Calculated properties

We ran DFT-HSE06 on hexagonal SrPdAg₄ (P6̄m2) and found that its elastic constant C33 is 138.7 GPa, its elastic constant C44 is 28.87 GPa, its Poisson's ratio (Hill average) is 0.304, its longitudinal speed of sound in a polycrystal is 3.701 km/s, its transverse speed of sound in a polycrystal is 1.965 km/s and its elastic Debye temperature is 235.5 K.
We ran rVV10 on HfTiSe2Te2 (P-3m1) and found that its elastic constant C33 is 48.42 GPa, its elastic constant C44 is 14.72 GPa and its Poisson's ratio (Hill average) is 0.242.
When tetragonal CuAlI₄ (I4̄) is calculated with N12, the elastic constant C33 is 12.65 GPa, the elastic constant C44 is 6.11 GPa, the Poisson's ratio (Hill average) is 0.080, the longitudinal speed of sound in a polycrystal is 1.513 km/s, the transverse speed of sound in a polycrystal is 1.022 km/s and the elastic Debye temperature is 96.50 K.
When hexagonal MoNi₃ (P6₃/mmc) is calculated with DFT-HSE06, the elastic constant C33 is 453.8 GPa, the elastic constant C44 is 79.70 GPa, the Poisson's ratio (Hill average) is 0.330, the longitudinal speed of sound in a polycrystal is 6.202 km/s, the transverse speed of sound in a polycrystal is 3.128 km/s and the elastic Debye temperature is 462.9 K.
When V6CN2 (P-31m) is calculated with DFT-HSE06, the elastic constant C33 is 514.5 GPa, the elastic constant C44 is 156.9 GPa, the Poisson's ratio (Hill average) is 0.284, the longitudinal speed of sound in a polycrystal is 9.003 km/s, the transverse speed of sound in a polycrystal is 4.945 km/s and the elastic Debye temperature is 755.7 K.
When chalcopyrite MgSnAs₂ (I4̄2d) is calculated with DFT-PBEsol, the elastic constant C33 is 68.07 GPa, the elastic constant C44 is 30.49 GPa, the Poisson's ratio (Hill average) is 0.316, the longitudinal speed of sound in a polycrystal is 4.256 km/s, the transverse speed of sound in a polycrystal is 2.207 km/s and the elastic Debye temperature is 243.4 K.
When V4GaGeC2 (P-6m2) is calculated with HSE12, the elastic constant C33 is 336.2 GPa, the elastic constant C44 is 185.8 GPa, the Poisson's ratio (Hill average) is 0.250, the longitudinal speed of sound in a polycrystal is 7.489 km/s, the transverse speed of sound in a polycrystal is 4.325 km/s and the elastic Debye temperature is 634.3 K.
We ran DFT-PBEsol on tetragonal TaV₅W₂ (I4/mmm) and found that its elastic constant C33 is 337.7 GPa, its elastic constant C44 is 40.30 GPa, its Poisson's ratio (Hill average) is 0.388, its longitudinal speed of sound in a polycrystal is 5.063 km/s, its transverse speed of sound in a polycrystal is 2.165 km/s and its elastic Debye temperature is 300.9 K.
When rhombohedral YInSe₂ (R3m) is calculated with DFT-PBEsol, the elastic constant C33 is 82.91 GPa, the elastic constant C44 is 20.06 GPa, the Poisson's ratio (Hill average) is 0.281, the longitudinal speed of sound in a polycrystal is 3.560 km/s, the transverse speed of sound in a polycrystal is 1.963 km/s and the elastic Debye temperature is 216.2 K.
When tetragonal CaNiBN (P4/nmm) is calculated with DFT-PBEsol, the elastic constant C33 is 241.1 GPa, the elastic constant C44 is 75.47 GPa, the Poisson's ratio (Hill average) is 0.264, the longitudinal speed of sound in a polycrystal is 7.391 km/s, the transverse speed of sound in a polycrystal is 4.183 km/s and the elastic Debye temperature is 613.8 K.
When tetragonal KZn₄P₂As (P4/mmm) is calculated with PBEsol+SOC, the elastic constant C33 is 56.13 GPa, the elastic constant C44 is 8.22 GPa, the Poisson's ratio (Hill average) is 0.305, the longitudinal speed of sound in a polycrystal is 3.759 km/s, the transverse speed of sound in a polycrystal is 1.992 km/s and the elastic Debye temperature is 243.6 K.
When tetragonal InAl₄N₃As₂ (I4̄m2) is calculated with DFT (LDA), the elastic constant C33 is 142.7 GPa, the elastic constant C44 is 39.42 GPa, the Poisson's ratio (Hill average) is 0.344, the Vickers hardness (empirical estimate) is 6.490 GPa, the longitudinal speed of sound in a polycrystal is 6.229 km/s and the transverse speed of sound in a polycrystal is 3.038 km/s.
When MgY2Rh (P4/mmm) is calculated with DFT-PBEsol, the elastic constant C33 is 49.82 GPa, the elastic constant C44 is 31.21 GPa, the Drude plasma energy (mean over directions) is 4.305 eV, the Drude plasma energy (in the basal plane) is 4.566 eV, the Drude plasma energy (along c) is 3.731 eV and the resistivity times mean free path, ρλ (mean over directions) is 12.70 10⁻¹⁶ Ω m².
When tetragonal ScPt₅P (P4/mmm) is calculated with DFT-HSE06, the elastic constant C33 is 384.4 GPa, the elastic constant C44 is 53.05 GPa, the Poisson's ratio (Hill average) is 0.348, the longitudinal speed of sound in a polycrystal is 4.537 km/s, the transverse speed of sound in a polycrystal is 2.189 km/s and the elastic Debye temperature is 294.4 K.
We ran DFT-PBEsol on Sr4Zn (I4/m) and found that its elastic constant C33 is 36.82 GPa, its elastic constant C44 is 10.95 GPa and its Poisson's ratio (Hill average) is 0.315.
We ran DFT-PBEsol on tetragonal ZrCuAg (P4/nmm) and found that its elastic constant C33 is 165.6 GPa, its elastic constant C44 is 65.83 GPa, its Drude plasma energy (mean over directions) is 4.084 eV, its Drude plasma energy (in the basal plane) is 4.216 eV, its Drude plasma energy (along c) is 3.807 eV and its resistivity times mean free path, ρλ (mean over directions) is 14.70 10⁻¹⁶ Ω m².
We ran DFT-HSE06 on NbRu3Si4 (R3) and found that its elastic constant C33 is 446.0 GPa, its elastic constant C44 is 76.54 GPa, its Poisson's ratio (Hill average) is 0.302, its longitudinal speed of sound in a polycrystal is 6.806 km/s, its transverse speed of sound in a polycrystal is 3.623 km/s and its elastic Debye temperature is 506.3 K.
We ran DFT-PBEsol on CsNa2LaCl6 (R3) and found that its elastic constant C33 is 20.27 GPa, its elastic constant C44 is 6.52 GPa, its Poisson's ratio (Hill average) is 0.329, its longitudinal speed of sound in a polycrystal is 2.767 km/s, its transverse speed of sound in a polycrystal is 1.398 km/s and its elastic Debye temperature is 149.7 K.
We ran DFT-PBEsol on tetragonal WPtRu (P4/nmm) and found that its elastic constant C33 is 511.8 GPa, its elastic constant C44 is 125.1 GPa, its Poisson's ratio (Hill average) is 0.300, its longitudinal speed of sound in a polycrystal is 5.265 km/s, its transverse speed of sound in a polycrystal is 2.814 km/s and its elastic Debye temperature is 382.3 K.
We ran DFT-PBEsol on NbMoCN (P-6m2) and found that its elastic constant C33 is 777.5 GPa, its elastic constant C44 is 265.3 GPa, its Poisson's ratio (Hill average) is 0.233, its longitudinal speed of sound in a polycrystal is 8.649 km/s, its transverse speed of sound in a polycrystal is 5.105 km/s and its elastic Debye temperature is 768.7 K.
We ran DFT-PBEsol on CuAu-ordered CuGaS₂ and found that its elastic constant C33 is 118.7 GPa, its elastic constant C44 is 51.49 GPa, its Poisson's ratio (Hill average) is 0.315, its longitudinal speed of sound in a polycrystal is 5.531 km/s, its transverse speed of sound in a polycrystal is 2.875 km/s and its elastic Debye temperature is 363.7 K. In the lab, CuGaS2 (I-42d) shows a Debye temperature of 356 K (T to 0 K limit).
When trigonal C₂V₃Mo (P3̄m1) is calculated with DFT-PBEsol, the elastic constant C33 is 475.0 GPa, the elastic constant C44 is 101.7 GPa, the highest zone-centre vibration of the computed cell is 780.1 cm⁻¹, the energy of mixing from CV2 and CMo2 in the P-3m1 structure is -20.75 meV/atom, the Poisson's ratio (Hill average) is 0.261 and the longitudinal speed of sound in a polycrystal is 7.962 km/s.
When trigonal Sn₃TiS₇Te (P3m1) is calculated with rVV10, the elastic constant C33 is 34.37 GPa, the elastic constant C44 is 9.43 GPa and the Poisson's ratio (Hill average) is 0.269.
When trigonal Ge₆SSe₄Te (P3m1) is calculated with DFT-PBEsol, the elastic constant C33 is 56.39 GPa, the elastic constant C44 is 36.70 GPa, the Poisson's ratio (Hill average) is 0.235, the longitudinal speed of sound in a polycrystal is 3.965 km/s, the transverse speed of sound in a polycrystal is 2.333 km/s and the elastic Debye temperature is 274.0 K.
When rhombohedral Zr₂IrNi₃ (R3̄m) is calculated with DFT-HSE06, the elastic constant C33 is 274.6 GPa, the elastic constant C44 is 91.51 GPa, the Poisson's ratio (Hill average) is 0.315, the longitudinal speed of sound in a polycrystal is 5.449 km/s, the transverse speed of sound in a polycrystal is 2.833 km/s and the elastic Debye temperature is 387.5 K.
We ran DFT-PBEsol on tetragonal BaLaRh₂Ge₂ (P4mm) and found that its elastic constant C33 is 39.01 GPa, its elastic constant C44 is 19.84 GPa, its Drude plasma energy (mean over directions) is 2.441 eV, its Drude plasma energy (in the basal plane) is 2.587 eV, its Drude plasma energy (along c) is 2.120 eV and its resistivity times mean free path, ρλ (mean over directions) is 30.27 10⁻¹⁶ Ω m².
We ran DFT-PBEsol on CsScCdCl6 (P312) and found that its elastic constant C33 is 16.96 GPa, its elastic constant C44 is 6.07 GPa, its Poisson's ratio (Hill average) is 0.337, its longitudinal speed of sound in a polycrystal is 2.912 km/s, its transverse speed of sound in a polycrystal is 1.443 km/s and its elastic Debye temperature is 150.9 K.
When rhombohedral Cu₃Se₂ (R32) is calculated with DFT-PBEsol, the elastic constant C33 is 109.7 GPa, the elastic constant C44 is 20.71 GPa, the Drude plasma energy (mean over directions) is 2.964 eV, the Drude plasma energy (in the basal plane) is 2.425 eV, the Drude plasma energy (along c) is 3.820 eV and the resistivity times mean free path, ρλ (mean over directions) is 14.21 10⁻¹⁶ Ω m².
When tetragonal Pb₂CaBiBr₂Cl (P4/mmm) is calculated with DFT-PBEsol, the elastic constant C33 is 73.62 GPa, the elastic constant C44 is 7.76 GPa, the Poisson's ratio (Hill average) is 0.342, the longitudinal speed of sound in a polycrystal is 2.854 km/s, the transverse speed of sound in a polycrystal is 1.398 km/s and the elastic Debye temperature is 144.4 K.
When tetragonal CaMgSn (P4/nmm) is calculated with DFT-PBEsol, the elastic constant C33 is 78.17 GPa, the elastic constant C44 is 26.20 GPa, the Poisson's ratio (Hill average) is 0.237, the longitudinal speed of sound in a polycrystal is 4.558 km/s, the transverse speed of sound in a polycrystal is 2.675 km/s and the elastic Debye temperature is 294.9 K.
We ran DFT-HSE06 on HfTi2InB (P4/mmm) and found that its elastic constant C33 is 334.5 GPa, its elastic constant C44 is 83.18 GPa, its Poisson's ratio (Hill average) is 0.195, its longitudinal speed of sound in a polycrystal is 5.965 km/s, its transverse speed of sound in a polycrystal is 3.672 km/s and its elastic Debye temperature is 468.4 K.
When ScZrTi2Bi2 (I4mm) is calculated with DFT-PBEsol, the elastic constant C33 is 165.2 GPa, the elastic constant C44 is 46.27 GPa, the Poisson's ratio (Hill average) is 0.302, the longitudinal speed of sound in a polycrystal is 4.394 km/s, the transverse speed of sound in a polycrystal is 2.341 km/s and the elastic Debye temperature is 281.1 K.